When an O atom (in a molecule with no bond to the surface; bonded to C; one of 6 alike) of intact adsorbed Mo(CO)6 on non-crystalline SiO2 carrying 4.1 OH per nm² of surface (coverage 0.69 per nm²) is calculated with HSE06 ΔSCF on r2SCAN+rVV10 geometries (remark: not checked against measurements; one small patch, and a learned potential made the glass; the surface is metastable, as it has a lower form), the core-level O 1s binding-energy shift (relative to O bonded to C in gaseous hexacarbonylmolybdenum) is -0.60 eV.
When an ordered monolayer of the sulfonic acid C12H26O3S (R-SO3H → RSO3* + H*, R = dodecyl, H* on a surface anion) on (001) face of bare monoclinic WO3 (3.69 molecules per nm², 2 per cell) is calculated with rev-vdW-DF2 (remark: not checked against measurements; protons moved, so the layer isn't quite the equation's product), the ΔE_rxn per molecule (vs uncoated surface + gas, negative if favourable) is -2.22 eV and the area-normalised energy of reaction between the uncoated substrate and the vapour (negative when exothermic) is -8.2 eV/nm².